Compound, Theory, Remark, Result
a single Mn adatom at an A step (with a square microfacet) of Zn(0001), transition-state theory on PBEsol with r²SCAN+rVV10's prefactor, "the same calculation in r2SCAN+rVV10 missed its lab check on barriers; the adatom is metastable, as it's lower once it enters or rearranges the surface", rate per path of hopping along the step's foot (25 °C) 4.9e+10 s⁻¹; rate per path of hopping along the step's foot (100 °C) 1.1e+11 s⁻¹
lone Nb adatom on stepped Ru(0001) at the B step (triangular microfacet), transition-state theory on PBEsol, the same calculation in r2SCAN+rVV10 missed its lab check on barriers, rate per path of hopping along the step's foot (25 °C) 1500 s⁻¹; rate per path of hopping along the step's foot (100 °C) 100000 s⁻¹; rate per path of hopping along the step's foot (250 °C) 1.3e+07 s⁻¹; rate per path of hopping along the step's foot (400 °C) 1.9e+08 s⁻¹
single nickel adatom at a close-packed step of W(110), transition-state theory on PBEsol with r²SCAN+rVV10's prefactor, the same calculation in r2SCAN+rVV10 missed its lab check on barriers, rate per path of hopping along the step's foot (25 °C) 3000 s⁻¹; rate per path of hopping along the step's foot (100 °C) 210000 s⁻¹; rate per path of hopping along the step's foot (250 °C) 2.6e+07 s⁻¹; rate per path of hopping along the step's foot (400 °C) 3.7e+08 s⁻¹
lone Pd adatom on stepped Ti(0001) at the B step (triangular microfacet), transition-state theory on r²SCAN+rVV10 with PBEsol's prefactor, "this method missed its lab check on barriers; only a scale, as the barrier is under 3 kT", rate per path of hopping along the step's foot (100 °C) 1.1e+11 s⁻¹; rate per path of hopping along the step's foot (250 °C) 2.3e+11 s⁻¹; rate per path of hopping along the step's foot (400 °C) 3.4e+11 s⁻¹
lone Zn adatom on stepped Pd(111) at the B step (triangular microfacet), transition-state theory on r²SCAN+rVV10 with PBEsol's prefactor, this method missed its lab check on barriers; the slab's magnetism may be an artefact, rate per path of hopping along the step's foot (25 °C) 9.9e+06 s⁻¹; rate per path of hopping along the step's foot (100 °C) 1.2e+08 s⁻¹; rate per path of hopping along the step's foot (250 °C) 1.9e+09 s⁻¹; rate per path of hopping along the step's foot (400 °C) 9e+09 s⁻¹
single rhodium adatom at a close-packed step of Nb(110), transition-state theory on r²SCAN+rVV10 with PBEsol's prefactor, this method missed its lab check on barriers; the program warned about an electronic state; the slab's magnetism may be an artefact, rate per path of hopping along the step's foot (25 °C) 37000 s⁻¹; rate per path of hopping along the step's foot (100 °C) 1.3e+06 s⁻¹; rate per path of hopping along the step's foot (250 °C) 8e+07 s⁻¹; rate per path of hopping along the step's foot (400 °C) 7.7e+08 s⁻¹
lone Fe adatom on stepped Rh(111) at the B step (triangular microfacet), transition-state theory on PBEsol, the same calculation in r2SCAN+rVV10 missed its lab check on barriers, rate per path of hopping along the step's foot (25 °C) 35000 s⁻¹; rate per path of hopping along the step's foot (100 °C) 1.3e+06 s⁻¹; rate per path of hopping along the step's foot (250 °C) 8.1e+07 s⁻¹; rate per path of hopping along the step's foot (400 °C) 8e+08 s⁻¹
a single Ag adatom at an A step (with a square microfacet) of Ni(111), transition-state theory on r²SCAN+rVV10 with RPBE's prefactor, this method missed its lab check on barriers, rate per path of hopping along the step's foot (25 °C) 4.9e+08 s⁻¹; rate per path of hopping along the step's foot (100 °C) 2.6e+09 s⁻¹; rate per path of hopping along the step's foot (250 °C) 1.8e+10 s⁻¹; rate per path of hopping along the step's foot (400 °C) 5.1e+10 s⁻¹
isolated Rh adatom at the A step of stepped Ag(111) (square microfacet), transition-state theory on PBEsol with r²SCAN+rVV10's prefactor, "the same calculation in r2SCAN+rVV10 missed its lab check on barriers; the adatom is metastable, as it's lower once it enters or rearranges the surface", rate per path of hopping along the step's foot (25 °C) 180 s⁻¹; rate per path of hopping along the step's foot (100 °C) 22000 s⁻¹; rate per path of hopping along the step's foot (250 °C) 5.1e+06 s⁻¹; rate per path of hopping along the step's foot (400 °C) 1e+08 s⁻¹
a single Ta adatom at an A step (with a square microfacet) of Hf(0001), transition-state theory on RPBE with PBEsol's prefactor, the same calculation in r2SCAN+rVV10 missed its lab check on barriers; functionals disagree on its spin; the slab's magnetism may be an artefact, rate per path of hopping along the step's foot (25 °C) 0.0079 s⁻¹; rate per path of hopping along the step's foot (100 °C) 6.6 s⁻¹; rate per path of hopping along the step's foot (250 °C) 14000 s⁻¹; rate per path of hopping along the step's foot (400 °C) 990000 s⁻¹
lone Co adatom on stepped Mg(0001) at the B step (triangular microfacet), transition-state theory on RPBE with r²SCAN+rVV10's prefactor, "the same calculation in r2SCAN+rVV10 missed its lab check on barriers; the adatom is metastable, as it's lower once it enters or rearranges the surface", rate per path of hopping along the step's foot (25 °C) 1.4e+08 s⁻¹; rate per path of hopping along the step's foot (100 °C) 9.3e+08 s⁻¹; rate per path of hopping along the step's foot (250 °C) 8.1e+09 s⁻¹; rate per path of hopping along the step's foot (400 °C) 2.7e+10 s⁻¹